| formula | space group | system | theory | result |
|---|---|---|---|---|
| CuCa₂SrBa | No. 10 | La_Ba center, 1 in 6 | PBEsol | lattice constant a 5.774 Å; lattice constant b 5.758 Å; lattice constant c 5.929 Å; mean distance from the doped site to its 12 nearest neighbours 4.011 Å; change in volume per atom -1.522 % |
| GaBa₂LiS₄ | No. 11 | O_S center (site 1 of 3), 1 in 16 | HSE06 | lattice constant a 7.135 Å; lattice constant b 7.003 Å; lattice constant c 8.261 Å; mean distance from the doped site to its 2 nearest neighbours 1.834 Å; change in volume per atom -0.732 % |
| AgNb₂F₁₂ | - | sheet | r2SCAN | lattice constant a 5.092 Å; lattice constant b 5.510 Å; height between the outermost atoms 7.774 Å |
| CrSc₃S₆ | No. 148 | Br_S center, 4.17% Br | r2SCAN | lattice constant a 6.395 Å; lattice constant c 17.36 Å; mean distance from the doped site to its 4 nearest neighbours 2.768 Å; change in volume per atom 1.401 % |